formula, space group, theory, result
magnesium zinc oxide MgZn7O8, P3m1, r2SCAN+rVV10, "lowest optical vibration at Γ 87 cm⁻¹; highest vibration at Γ, with the longitudinal shift 611 cm⁻¹"
gadolinium yttrium oxide Gd3Y5O12, P1, r2SCAN, lowest optical vibration at Γ 98 cm⁻¹
CdS2O3·2H2O, P21/c, r2SCAN+D4, "lowest optical vibration at Γ 28 cm⁻¹; highest vibration at Γ, with the longitudinal shift 3660 cm⁻¹; static permittivity across the layers 6.70"
AlGdO3 perovskite, -, r2SCAN, lowest optical vibration at Γ 96 cm⁻¹
gadolinium titanium oxide Gd7Ti8O26, P1, r2SCAN+U, lowest optical vibration at Γ 31 cm⁻¹
C2CaNiO6, R-3, r2SCAN+U, lowest optical vibration at Γ 152 cm⁻¹
zinc manganese titanium oxide ZnMnTi2O6, R3, r2SCAN+U, lowest optical vibration at Γ 140 cm⁻¹
zinc manganese palladium oxide Zn2MnPd2O8, C2/m, r2SCAN, lowest optical vibration at Γ 124 cm⁻¹
α-Fe2O3, R-3c, r2SCAN+U, lowest optical vibration at Γ 174 cm⁻¹
CdCu2GeS2Se2, C2, r2SCAN+rVV10, "lowest optical vibration at Γ 51 cm⁻¹; highest vibration at Γ, with the longitudinal shift 374 cm⁻¹"
As2NiO4, P4_2/mbc, r2SCAN+U, lowest optical vibration at Γ 57 cm⁻¹
Cs4FeMo3O12, Cc, r2SCAN+U, lowest optical vibration at Γ 18 cm⁻¹